Computed values

Within r2SCAN+rVV10, As4 Ga2 Si1 Zn1 in P-42m is found to have a calculated band gap of 0.65 eV.

Co2 O6 Pt1 Sr1 in C2/m was studied in r2SCAN, where its calculated band gap equals 1.91 eV.

Ir2 Np1 Si2 in P4/nmm was studied in r2SCAN, where its calculated band gap equals 0.00 eV.

Within r2SCAN+rVV10, rubidium auride (RbAu) in Fm-3m is found to have a calculated band gap of 2.35 eV.

Within evGW0, Br2 Cs1 H1 in Immm is found to have a calculated band gap of 7.53 eV.

silver diphosphide (AgP2) in P2_1/c was studied in DD-r2SCANH with spin-orbit coupling, where its calculated band gap equals 1.20 eV.

Ca1 Cs2 O6 Se2 in R-3m was studied in HSE06, where its calculated band gap equals 5.82 eV.

BaHf3P4 in R-3m was studied in PBE, where its calculated band gap equals 0.00 eV.